Simulation summary

trigonal BaSrPuO6 in P312, trigonal | r2SCAN meta-GGA | hole eff. mass (ab plane): 17 m_e | hole eff. mass (c direction): 2.0 m_e
MnCoNiIn in F-43m | r2SCAN meta-GGA | CIELAB lightness L*: 78 | a* (CIELAB colour): 1 | b* coordinate in CIELAB colour space: 12 | C* (CIELAB color): 12